DFT results

Q: What does DFT-HSE06 give for SnSi6C (P3m1) (remark: without LO-TO splitting)?
A: The top optical phonon is 624 cm-1.

Task: estimate the PET-OMAD-S (machine-learned potential) result for InBiO4 (P2/c) (-1.5% biaxial strain in the (001) plane).
Answer: energy relative to the unstrained cell 3.962 meV/atom and mean in-plane stress, positive in tension -3.346 GPa

Task: estimate the TPSS result for rhombohedral AuFRb₂ (R-3m).
Answer: energy of formation -1.3 eV/atom

Task: estimate the rev-vdW-DF2 result for tetragonal N₄Ti₄Zr (I4/m) (ε_biax = -1.5% in the (001) plane).
Answer: density of states within about 0.2 eV of the Fermi level 0.496 states/eV per atom

Task: estimate the DFT-PBEsol result for tetragonal SbYZr (P4/nmm).
Answer: density of states within about 0.4 eV of the Fermi level 0.837 states/eV per atom and highest zone-centre vibration of the computed cell 238.1 cm⁻¹

Q: What does AM05 give for rhombohedral AuBaCuZn (R3m)?
A: The volume is 23 Å³/atom.

Q: What does r2SCAN+D3(BJ)-ATM give for tetragonal CaN₄Sn₂Sr (P4mm) (remark: without LO-TO splitting)?
A: The top optical phonon is 715 cm-1.

Task: estimate the DFT-PBEsol result for half-Heusler PdSbSc (F-43m) (ε_biax = +1.5% in the (001) plane).
Answer: energy relative to the unstrained cell 4.477 meV/atom and mean in-plane stress, positive in tension 2.342 GPa

Q: What does DD-PBE0 give for tetragonal Bi₂O₂Se (I4/mmm) (applied [100]–[001] shear of +1.2%)?
A: The calculated band gap is 0.8 eV.

Task: estimate the r2SCANh+SOC result for rhombohedral MoS₄Sn (R3m).
Answer: calculated smallest direct gap 1.413 eV

Q: What does DFT-r2SCAN give for cubic H₆Rb₂Si (Fm-3m)?
A: The mean electronic relative permittivity is 2.784, the long-wavelength refractive index (mean over directions) is 1.668 and the birefringence (extraordinary less ordinary index) is 0.000.

Q: What does DFT-HSE06 give for monoclinic AcCuF₆ (C2/m)?
A: The lattice constant a is 6.175 Å, the lattice constant b is 7.166 Å, the lattice constant c is 4.728 Å, the density is 6.593 g/cm³, the mean distance to the nearest neighbour is 1.973 Å and the β of the conventional cell is 103.1 °.

Task: estimate the HISS result for tetragonal Cd₂GeP₄Si (I-4) (at a pressure of 3 GPa).
Answer: volume 21 Å³/atom

Task: estimate the r2SCAN-L result for LaNi2As2 (I4/mmm) (-0.75% biaxial strain in the (001) plane).
Answer: volume 18 Å³/atom

Q: What does PET-OMAD-S (machine-learned potential) give for tetragonal AlB₄P₄Sb (I-4)?
A: The volume is 14 Å³/atom.

Task: estimate the DFT-r2SCAN result for trigonal Cl₆KMgRh (P312).
Answer: volume 27 Å³/atom